First-principles data

HSE06 + spin-orbit coupling gives holes in AgTiF5 (space group Immm) a S (600 K, doping 1e+18 cm⁻³) of 821 uV/K, a S (600 K, doping 1e+19 cm⁻³) of 623 uV/K, a S (600 K, doping 1e+20 cm⁻³) of 424 uV/K and a S (600 K, doping 1e+21 cm⁻³) of 226 uV/K. HSE06 + spin-orbit coupling gives p-type conduction in chalcopyrite MgGeP₂ a S (600 K, doping 1e+18 cm⁻³) of 588 uV/K, a S (600 K, doping 1e+19 cm⁻³) of 395 uV/K, a S (600 K, doping 1e+20 cm⁻³) of 229 uV/K and a S (600 K, doping 1e+21 cm⁻³) of 107 uV/K. r2SCAN + spin-orbit coupling predicts that p-type conduction in Ga₂Ca₂O₅ (space group Ima2) has a S (600 K, doping 1e+18 cm⁻³) of 668 uV/K, a S (600 K, doping 1e+19 cm⁻³) of 470 uV/K, a S (600 K, doping 1e+20 cm⁻³) of 272 uV/K and a S (600 K, doping 1e+21 cm⁻³) of 85 uV/K. r2SCAN + spin-orbit coupling predicts that electrons in CdSc2S4 (space group Fd-3m) has a S (600 K, doping 1e+18 cm⁻³) of -438 uV/K, a S (600 K, doping 1e+19 cm⁻³) of -246 uV/K and a S (600 K, doping 1e+20 cm⁻³) of -93 uV/K. HSE06 + spin-orbit coupling gives electrons in monoclinic LaTaO4 (space group P21/c) a S (600 K, doping 1e+18 cm⁻³) of -727 uV/K, a S (600 K, doping 1e+19 cm⁻³) of -528 uV/K, a S (600 K, doping 1e+20 cm⁻³) of -331 uV/K and a S (600 K, doping 1e+21 cm⁻³) of -139 uV/K. HSE06 + spin-orbit coupling gives electrons as charge carriers in triclinic CaGe₂O₅ a S (600 K, doping 1e+18 cm⁻³) of -451 uV/K, a S (600 K, doping 1e+19 cm⁻³) of -257 uV/K and a S (600 K, doping 1e+20 cm⁻³) of -95 uV/K. HSE06 + spin-orbit coupling predicts that p-type conduction in HfZnBa₂S₅ (space group Cmc2₁) has a S (600 K, doping 1e+18 cm⁻³) of 663 uV/K, a S (600 K, doping 1e+19 cm⁻³) of 466 uV/K, a S (600 K, doping 1e+20 cm⁻³) of 275 uV/K and a S (600 K, doping 1e+21 cm⁻³) of 116 uV/K. r2SCAN + spin-orbit coupling gives electrons as charge carriers in CaSrP₂ (space group P6̄2m) (remark: The undoped crystal's own electrons and holes change the coefficient by 10 μV/K or more up to 10¹⁹ per cm³ at 900 K, and the second set's often at heavier doping and lower temperature too. Those values hang on the gap, and on giving electrons and holes the same relaxation time. r2SCAN usually makes a gap too narrow. HSE06 gives these bands a gap of 1.11 eV) a S (600 K, doping 1e+18 cm⁻³) of -657 uV/K, a S (600 K, doping 1e+19 cm⁻³) of -466 uV/K, a S (600 K, doping 1e+20 cm⁻³) of -281 uV/K and a S (600 K, doping 1e+21 cm⁻³) of -114 uV/K. HSE06 + spin-orbit coupling gives p-type conduction in Cs₂SiSe₄ (space group C2/m) a S (600 K, doping 1e+18 cm⁻³) of 665 uV/K, a S (600 K, doping 1e+19 cm⁻³) of 466 uV/K, a S (600 K, doping 1e+20 cm⁻³) of 268 uV/K and a S (600 K, doping 1e+21 cm⁻³) of 75 uV/K. r2SCAN + spin-orbit coupling gives p-type conduction in BiInPd₂Hf₂ (space group I4̄2d) (remark: The undoped crystal's own electrons and holes change the coefficient by 10 μV/K or more up to 10¹⁹ per cm³ at 600 K and up to 10²⁰ at 900 K, and the second set's often at heavier doping and lower temperature too. Those values, of which some even have their sign reversed, hang on the gap, and on giving electrons and holes the same relaxation time. HSE06 gives these bands a gap of 0.46 eV) a S (600 K, doping 1e+18 cm⁻³) of 11 uV/K, a S (600 K, doping 1e+19 cm⁻³) of 334 uV/K, a S (600 K, doping 1e+20 cm⁻³) of 274 uV/K and a S (600 K, doping 1e+21 cm⁻³) of 99 uV/K. r2SCAN + spin-orbit coupling gives electrons as charge carriers in Zn₂TeSe (space group R3m) a S (600 K, doping 1e+18 cm⁻³) of -330 uV/K, a S (600 K, doping 1e+19 cm⁻³) of -152 uV/K and a S (600 K, doping 1e+20 cm⁻³) of -50 uV/K. HSE06 + spin-orbit coupling gives p-type conduction in Ca₆Se₅S (space group C2/m) a S (600 K, doping 1e+18 cm⁻³) of 576 uV/K, a S (600 K, doping 1e+19 cm⁻³) of 379 uV/K, a S (600 K, doping 1e+20 cm⁻³) of 192 uV/K and a S (600 K, doping 1e+21 cm⁻³) of 69 uV/K.